We ran transition-state theory on ωB97M-V//r2SCAN+rVV10 on the reaction O-H* + Hf(NEtMe)4 → O-Hf(NEtMe)3* + HNEtMe (Hf(NEtMe)4 = tetrakis(ethylmethylamido)hafnium) on amorphous SiO₂ with a methylated surface, used as a model of SiOCH, having 2.8 Si-CH₃ and 1.4 OH per square nanometer (supercell area 1.45 nm², p_gas = 10 Pa) (remark: r2SCAN+rVV10 missed its lab check on sticking probabilities; an upper limit; no saddle was found; one patch of a glass that a learned potential made; the slab may have a lower form) and found that its log10 of the reaction probability at 250 °C is 0.0.
When the reaction [C4H9O3P]H* + Ru(EtCp)(dmpd) → [C4H9O3P]Ru(EtCp)* + Hdmpd (Ru(EtCp)(dmpd) = (2,4-dimethylpentadienyl)(ethylcyclopentadienyl)ruthenium) at a full inhibitor layer of butylphosphonic acid (bound by BuPO3H2 → PC4H10O3* + ½ H2; 5.6 per nm²) on pristine (100) surface of TiN (supercell area 1.78 nm², p_gas = 10 Pa) is calculated with transition-state theory on optB88-vdW//r2SCAN+rVV10 (remark: not checked against measurements; from a constrained structure, not a true saddle; with estimated vibrations), the log10 of the reaction probability at 250 °C is -84.3.
When the reaction HfCpCl3 → Hf(C5H5)Cl2* + Cl* (HfCpCl3 = trichloro(cyclopentadienyl)hafnium) on Mo(110) (clean surface) (supercell area 1.12 nm², p_gas = 10 Pa) is calculated with transition-state theory on rev-vdW-DF2//r2SCAN+rVV10 (remark: this method missed its lab check on sticking probabilities; an upper limit; no saddle was found), the log10 of the reaction probability at 250 °C is 0.0.
We ran transition-state theory with Eckart tunneling on ωB97M-V//ωB97X-D3(BJ) on the gas-phase ligand-exchange reaction NbBr₅ + Al(C₂H₅)₃ → Nb(C₂H₅)Br₄ + Al(C₂H₅)₂Br (remark: not checked against measurements; overstated, as the saddle lies below the reactants) and found that its log₁₀ reaction probability per collision (100 °C, high-pressure limit) is 0.0, its log₁₀ reaction probability per collision (200 °C, high-pressure limit) is -0.1, its log₁₀ reaction probability per collision (300 °C, high-pressure limit) is -0.7 and its log₁₀ reaction probability per collision (400 °C, high-pressure limit) is -1.5.
We ran transition-state theory with Eckart tunneling on ωB97M-V//ωB97X-D3(BJ) on the gas-phase ligand-exchange reaction AlF₃ + SiCl₄ → AlClF₂ + SiCl₃F (remark: not checked against measurements) and found that its log₁₀ reaction probability per collision (100 °C, high-pressure limit) is -5.6, its log₁₀ reaction probability per collision (200 °C, high-pressure limit) is -5.4, its log₁₀ reaction probability per collision (300 °C, high-pressure limit) is -5.3 and its log₁₀ reaction probability per collision (400 °C, high-pressure limit) is -5.2.
We ran transition-state theory with Eckart tunneling on ωB97M-V//ωB97X-D3(BJ) on the gas-phase ligand exchange Rh(CH2CHCHCH2)Cp + Al(CH3)3 → Rh(CH2CHCHCH2)(CH3) + Al(CH3)2Cp (remark: not checked against measurements; in ωB97M-V at 300 °C it's limited by the products' separation, so only an upper bound) and found that its log₁₀ reaction probability per collision (100 °C, high-pressure limit) is -24.1, its log₁₀ reaction probability per collision (200 °C, high-pressure limit) is -18.7, its log₁₀ reaction probability per collision (300 °C, high-pressure limit) is -15.1 and its log₁₀ reaction probability per collision (400 °C, high-pressure limit) is -12.7.
When the gas-phase reaction Ru(C2H5)Cp(CO)2 + Si(NH2)4 → Ru(NHSi(NH2)3)(C2H5)(CO)2 + CpH (second reactant: a molecular model of an amino group; surface modeled: silicon nitride) is calculated with transition-state theory with Eckart tunneling on ωB97M-V//ωB97X-D3(BJ) (remark: not checked against measurements; another of the model's groups binds in the highest saddle, which may lie too low), the log₁₀ reaction probability per collision (100 °C, high-pressure limit) is -21.5, the log₁₀ reaction probability per collision (200 °C, high-pressure limit) is -18.5, the log₁₀ reaction probability per collision (300 °C, high-pressure limit) is -16.5 and the log₁₀ reaction probability per collision (400 °C, high-pressure limit) is -15.1.
We ran transition-state theory on r2SCAN+rVV10 on the reaction CF3C2H4SH → C3H4F3S* + H* (by S-H scission) on W(110) (clean surface) (supercell area 1.13 nm², p_gas = 10 Pa) (remark: this method missed its lab check on sticking probabilities; an upper limit; no saddle was found) and found that its log10 of the reaction probability at 250 °C is 0.0.
When the reaction RuO4 → RuO3* + O* at a full inhibitor layer of C6H6 (bound by C6H6 → C6H6*; 2.5 per nm²) on Ru(0001) (clean surface) (supercell area 1.57 nm², p_gas = 10 Pa) is calculated with transition-state theory on rev-vdW-DF2//r2SCAN+rVV10 (remark: not checked against measurements; an upper limit; the inhibitors move aside, over an unknown barrier; with estimated vibrations), the log10 of the reaction probability at 250 °C is 0.0.
We ran transition-state theory on rev-vdW-DF2//r2SCAN+rVV10 on the reaction O-H* + MoCl5 → O-MoCl4* + HCl on β-Si₃N₄(0001) with 6.0 OH/nm² and 6.0 NH/nm² (supercell area 1.50 nm², p_gas = 10 Pa) (remark: this method missed its lab check on sticking probabilities; a higher saddle may lie on the way; the slab has a lower form) and found that its log10 of the reaction probability at 250 °C is -6.5.
When the reaction [C4H9O3P]H* + MoCl5 → [C4H9O3P]MoCl4* + HCl at a full inhibitor layer of butylphosphonic acid (bound by BuPO3H2 → PC4H10O3* + ½ H2; 5.4 per nm²) on Cu(111) (clean surface) (supercell area 1.48 nm², p_gas = 10 Pa) is calculated with transition-state theory on rev-vdW-DF2//r2SCAN+rVV10 (remark: not checked against measurements; from a constrained structure, not a true saddle; with estimated vibrations), the log10 of the reaction probability at 400 °C is -27.7.
When the gas-phase ligand-exchange reaction HfF₄ + SiH₂Cl₂ → HfClF₃ + SiH₂ClF is calculated with transition-state theory with Eckart tunneling on ωB97M-V//ωB97X-D3(BJ) (remark: not checked against measurements), the log₁₀ reaction probability per collision (100 °C, high-pressure limit) is -8.4, the log₁₀ reaction probability per collision (200 °C, high-pressure limit) is -7.7, the log₁₀ reaction probability per collision (300 °C, high-pressure limit) is -7.2 and the log₁₀ reaction probability per collision (400 °C, high-pressure limit) is -6.8.